| Formula | Symmetry | System | Method | Remark | Result |
|---|---|---|---|---|---|
| β-Si3N4(0001) with surface densities of 6.0 nm⁻² for NH2 and 6.0 nm⁻² for NH | - | band of the antisymmetric Si-C stretch of CH3 bonded to Si (mixed with the rock of CH3 bonded to Si; skeletal bend at Si bonded to two C, Cl and N; one mode per cell) at the reacting site after the step N-H* + SiMe3Cl → N-SiMe2Cl* + CH4, 1.5 nm² cell | GGA-PBEsol | such values missed their lab check in r2SCAN+rVV10; the product may have lower forms | harmonic wavenumber 779 cm-1 |
| Si | - | defect pair of substitutional tellurium and carbon in an interstitial position, charge +2, C1 symmetry, local vibrational mode: the highest of 5, mainly a stretch of Si-C | RPBE at r2SCAN's lattice | - | harmonic wavenumber (64-site cell, one k-point) 855 cm-1 |
| low-cristobalite SiO2(101) (single-silanol coverage: 4.9 nm⁻²) | - | band of the torsion of CH3 bonded to N (3 modes per cell) at the reacting site before the step O-Hf(C5H5)(NMe2)2* → O-HfH(C5H5)(NMe2)* + MeN=CH2 (earlier: HfCp(NMe2)3 binds at O-H and loses NMe2 as HNMe2), 1.6 nm² cell | GGA-PBEsol | such values missed their lab check in r2SCAN+rVV10; less sure, as it couples to atoms that were held | harmonic wavenumber (intensity-weighted mean) 310 cm-1 |
| monoclinic HfO2 | P21/c | defect pair of hydrogen in an interstitial position and nitrogen in an interstitial position, charge +2, C1 symmetry, local vibrational mode: the highest of 4, mainly a stretch of N-H | RPBE at r2SCAN's lattice | the structure may be metastable in r2SCAN | harmonic wavenumber 3165 cm-1 |
| Si0.5Ge0.5(100)-(2×1) at 1 ML H coverage (one H on each dimer atom) | - | band of the Ge-H stretch of GeH bonded to Ge and two Si (one mode per cell) at the reacting site after the step Si-H* + Hf(NMe2)4 → Si-Hf(NMe2)3* + HNMe2, 1.2 nm² cell | rev-vdW-DF2 | one random arrangement of the alloy; the product may have lower forms | harmonic wavenumber 1962 cm-1 |
| gaseous HfI2 | - | name: hafnium diiodide | ωB97X-D3(BJ) | - | harmonic wavenumber (mode 1 of 4 in ascending order) 16 cm-1; harmonic wavenumber (mode 2 of 4 in ascending order) 19 cm-1; harmonic wavenumber (mode 3 of 4 in ascending order) 172 cm-1; harmonic wavenumber (mode 4 of 4 in ascending order) 247 cm-1 |
| rutile O2Sn | - | defect pair of a missing oxygen atom and hydrogen in an interstitial position, charge +1, C2v symmetry, local vibrational mode: the highest of 3 | PBEsol at r2SCAN's lattice | the H fills the vacancy | harmonic wavenumber 1061 cm-1 |
| bare (0001) surface of α-Al2O3 | - | band of the C-H stretch of CH3 bonded to N (the 2nd highest in wavenumber of 3 such; 2 modes per cell) at the reacting site after the step SiMe3(NMe2) → SiMe3* + NMe2*, 1.4 nm² cell | rev-vdW-DF2 | such values missed their lab check in r2SCAN+rVV10; the product may have lower forms | harmonic wavenumber (intensity-weighted mean) 2844 cm-1 |
| 4H-CSi | - | defect pair of a carbon antisite on the silicon site and a carbon antisite on the silicon site, 4H polytype, charge +2, C1 symmetry, local vibrational mode: the highest of 4 found about its light atoms, mainly a stretch of C-C | PBEsol at r2SCAN's lattice | the structure may be metastable in r2SCAN; the structure changed as it relaxed; further local modes may be missing | harmonic wavenumber 1054 cm-1 |
| gaseous NbBr3 | - | name: niobium tribromide | ωB97X-D3(BJ) | - | harmonic wavenumber (mode 1 of 6 in ascending order) 28 cm-1; harmonic wavenumber (mode 2 of 6 in ascending order) 54 cm-1; harmonic wavenumber (mode 3 of 6 in ascending order) 64 cm-1; harmonic wavenumber (mode 4 of 6 in ascending order) 239 cm-1; harmonic wavenumber (mode 5 of 6 in ascending order) 292 cm-1; harmonic wavenumber (mode 6 of 6 in ascending order) 353 cm-1 |
| gaseous Ge(O)H2⁻ | - | doublet, anion of: dihydridooxogermanium | ωB97X-D3(BJ) | - | harmonic wavenumber (mode 1 of 6 in ascending order) 622 cm-1; harmonic wavenumber (mode 2 of 6 in ascending order) 624 cm-1; harmonic wavenumber (mode 3 of 6 in ascending order) 839 cm-1; harmonic wavenumber (mode 4 of 6 in ascending order) 867 cm-1; harmonic wavenumber (mode 5 of 6 in ascending order) 1812 cm-1; harmonic wavenumber (mode 6 of 6 in ascending order) 1818 cm-1 |
| Co(0001), with a full layer of H in fcc hollows | - | band of the in-plane vibration of H bonded to three Co (the 2nd highest in wavenumber of 4 such; 19 modes per cell), 0.8 nm² cell | r2SCAN+rVV10 | such values missed their lab check in r2SCAN+rVV10 | harmonic wavenumber (intensity-weighted mean) 1085 cm-1; harmonic wavenumber with D in place of H 767 cm-1 |
| gaseous TeO2Cl | - | name: chlorodioxotellurium | ωB97X-D3(BJ) | - | harmonic wavenumber (mode 1 of 6 in ascending order) 149 cm-1; harmonic wavenumber (mode 2 of 6 in ascending order) 172 cm-1; harmonic wavenumber (mode 3 of 6 in ascending order) 214 cm-1; harmonic wavenumber (mode 4 of 6 in ascending order) 382 cm-1; harmonic wavenumber (mode 5 of 6 in ascending order) 543 cm-1; harmonic wavenumber (mode 6 of 6 in ascending order) 923 cm-1 |
| bare Ru(0001) surface | - | band of the Mo-Cl stretch of Cl bonded to Mo (one mode per cell) at the reacting site after the step MoO2Cl2 → MoOCl2* + O*, 1.0 nm² cell | rev-vdW-DF2 | such values missed their lab check in r2SCAN+rVV10; the product may have lower forms | harmonic wavenumber 389 cm-1 |
| β-Ga2O3 | C2/m | defect pair of a substitutional tin impurity at the gallium site and hydrogen in an interstitial position, charge 0, at a 6-fold site of Ga, Cs symmetry, local vibrational mode: the 3rd highest of 3, a bend or wag of H across its bonds to Ga and Ga | HSE06 at r2SCAN's lattice | - | harmonic wavenumber 1049 cm-1 |
| gaseous MoO2H⁺ | - | triplet, rearranged, cation of: hydridodioxomolybdenum | ωB97X-D3(BJ) | - | harmonic wavenumber (mode 1 of 6 in ascending order) 173 cm-1; harmonic wavenumber (mode 2 of 6 in ascending order) 487 cm-1; harmonic wavenumber (mode 3 of 6 in ascending order) 544 cm-1; harmonic wavenumber (mode 4 of 6 in ascending order) 806 cm-1; harmonic wavenumber (mode 5 of 6 in ascending order) 1151 cm-1; harmonic wavenumber (mode 6 of 6 in ascending order) 3847 cm-1 |
| monoclinic O2Zr | - | defect pair of a substitutional carbon impurity at the oxygen site and a substitutional silicon impurity at the zirconium site, charge +2, at a 3-fold site of O, C1 symmetry, local vibrational mode: the 2nd highest of 2 | PBEsol at r2SCAN's lattice | its lab check passed, but had no case like this | harmonic wavenumber 878 cm-1 |
| gaseous HCHO | - | name: formaldehyde | ωB97X-D3(BJ) | - | harmonic wavenumber (mode 1 of 6 in ascending order) 1215 cm-1; harmonic wavenumber (mode 2 of 6 in ascending order) 1273 cm-1; harmonic wavenumber (mode 3 of 6 in ascending order) 1539 cm-1; harmonic wavenumber (mode 4 of 6 in ascending order) 1850 cm-1; harmonic wavenumber (mode 5 of 6 in ascending order) 2930 cm-1; harmonic wavenumber (mode 6 of 6 in ascending order) 2994 cm-1 |
| fluorinated wurtzite ZnO(10-10), with 11.9 F per nm² | - | band of the antisymmetric Zn-O stretch of O bonded to four Zn (mixed with the skeletal bend at Zn bonded to two F and two O; skeletal bend at Zn bonded to F and three O; 8 modes per cell), 1.3 nm² cell | r2SCAN+rVV10 | such values missed their lab check in r2SCAN+rVV10 | harmonic wavenumber (intensity-weighted mean) 519 cm-1 |
| HfO4Zr | Pc | defect pair of a substitutional carbon impurity at the oxygen site and hydrogen in an interstitial position, polar orthorhombic phase, Hf and Zr in alternate (001) planes, charge -1, at a 4-fold site of O, C1 symmetry, local vibrational mode: the 2nd highest of 3, a bend or wag of H across its bond to C | RPBE at r2SCAN's lattice | - | harmonic wavenumber 1002 cm-1 |
| AlN(10-10) slab with a single H adsorbed on every top-layer N and a single NH2 on every top-layer Al | - | band of the antisymmetric Al-N stretch of NH bonded to three Al (mixed with the skeletal bend at NH bonded to three Al; one mode per cell) at the reacting site after the step N-H* + HfCl4 → N-HfCl3* + HCl, 0.9 nm² cell | HSE06-D3(BJ) | the product may have lower forms; less sure, as it couples to atoms that were held | harmonic wavenumber 699 cm-1 |
| gaseous TiFCl | - | name: chlorofluorotitanium | ωB97X-D3(BJ) | - | harmonic wavenumber (mode 1 of 3 in ascending order) 80 cm-1; harmonic wavenumber (mode 2 of 3 in ascending order) 406 cm-1; harmonic wavenumber (mode 3 of 3 in ascending order) 684 cm-1 |
| AsGa | - | defect pair of a substitutional sulfur impurity at the arsenic site and a substitutional silicon impurity at the arsenic site, charge 0, Cs symmetry, local vibrational mode: the 2nd highest of 3 | PBEsol at r2SCAN's lattice | - | harmonic wavenumber (64-site cell, one k-point) 395 cm-1 |
| H-covered Ge(001)-2×1, with its top layer of Si | - | band of the Si-H stretch of SiH bonded to two Ge (one mode per cell) at the reacting site after the step H* + H* → H2(g) (with both atoms from the first of two neighbouring top atoms that aren't dimerised (SiH-H and SiH-H); each site atom also has an outer H), 2.6 nm² cell | GGA-PBEsol | the product may have lower forms | harmonic wavenumber 2094 cm-1 |